MACE-MPA-0 (machine-learned potential) gives Pd₃Nb₂Ta (No. 123) (remark: without LO-TO splitting) a highest Γ-point phonon frequency of 195 1/cm.
PET-MAD-S 1.6 (machine-learned potential) predicts that RhRuCaAs₂ (No. 119) (remark: without LO-TO splitting) has a highest Γ-point phonon frequency of 262 1/cm.
DFT-LDA predicts that FeS (No. 129) (+1% uniaxial strain along [100]) (remark: without LO-TO splitting) has a highest Γ-point phonon frequency of 435 1/cm.
r²SCAN gives PbSrF₆ (No. 225) (remark: without LO-TO splitting) a highest Γ-point phonon frequency of 564 1/cm.